r2SCAN+rVV10 run on AbA BcB AbA CaC AbA polytype of 5-layer MoSe2, stacking listed bottom to top, anions in uppercase (remark: not checked against measurements) finished: avg. ESP at layer 2 atoms minus avg. ESP at layer 1 atoms (bottom-up numbering) = -38.4 mV, transferred electron density Δn from layer 1 (lower) to layer 2 (upper) = 1.42 ×10¹² cm⁻², avg. ESP at layer 3 atoms minus avg. ESP at layer 2 atoms (bottom-up numbering) = 47.9 mV, transferred electron density Δn from layer 2 (lower) to layer 3 (upper) = -1.52 ×10¹² cm⁻², avg. ESP at layer 4 atoms minus avg. ESP at layer 3 atoms (bottom-up numbering) = 47.9 mV, transferred electron density Δn from layer 3 (lower) to layer 4 (upper) = -1.53 ×10¹² cm⁻²
r2SCAN+rVV10 run on a 6-layer stack of WSe2 in AbA BcB CaC BcB CaC BcB stacking, sites lettered from the bottom, anions in capitals (remark: not checked against measurements) finished: avg. ESP at layer 2 atoms minus avg. ESP at layer 1 atoms (bottom-up numbering) = -40.1 mV, transferred electron density Δn from layer 1 (lower) to layer 2 (upper) = 1.34 ×10¹² cm⁻², avg. ESP at layer 3 atoms minus avg. ESP at layer 2 atoms (bottom-up numbering) = -47.5 mV, transferred electron density Δn from layer 2 (lower) to layer 3 (upper) = 1.47 ×10¹² cm⁻², avg. ESP at layer 4 atoms minus avg. ESP at layer 3 atoms (bottom-up numbering) = 46.8 mV, transferred electron density Δn from layer 3 (lower) to layer 4 (upper) = -1.50 ×10¹² cm⁻²
HSE06 on r2SCAN+rVV10 geometries run on 5-layer stack of InSe in AbbA BccB CaaC BccB AbbA stacking, stacking listed bottom to top, anions in uppercase (remark: not checked against measurements) finished: avg. ESP at layer 2 atoms minus avg. ESP at layer 1 atoms (bottom-up numbering) = 14.0 mV, avg. ESP at layer 3 atoms minus avg. ESP at layer 2 atoms (bottom-up numbering) = 0.9 mV, avg. ESP at layer 4 atoms minus avg. ESP at layer 3 atoms (bottom-up numbering) = -0.9 mV, avg. ESP at layer 5 atoms minus avg. ESP at layer 4 atoms (bottom-up numbering) = -14.0 mV